DFT results

Cl substituting for P (next to 4 Hf and 2 Sc) in Sc3Hf5P8 in R-3m (6.25% Cl) was studied in HSE06 hybrid DFT, where its electronic density of states near the Fermi level (within about 0.4 eV) equals 0.285 states/eV per atom. Within r²SCAN+D3(BJ), Ru4Zn2GaGe in P4/mmm is found to have an electronic density of states near the Fermi level (within about 0.4 eV) of 0.970 states/eV per atom. Fe4ZrHf2Ge4 in C2/m, monoclinic was studied in r2SCAN meta-GGA, where its electronic density of states near the Fermi level (within about 0.4 eV) equals 0.549 states/eV per atom, its spin polarization around the Fermi energy equals -43.26 % and its largest local spin magnetic moment μ_spin equals 2.521 μB. Within optB88-vdW, a neutral missing Ga atom (next to 2 Cu and 3 Ga) in Ga6CuSr in P4/mmm, tetragonal (32-atom cell) is found to have an electronic density of states near the Fermi level (within about 0.4 eV) of 0.291 states/eV per atom.